Crystal	Space group	Theory	Lattice constant a [Å]	Lattice constant c [Å]	Density [g/cm³]	Mean distance to the nearest neighbour [Å]	Shortest distance between two atoms [Å]
InAg3Au	R3m	r2SCAN	3.007	35.53	11.38	2.904	2.872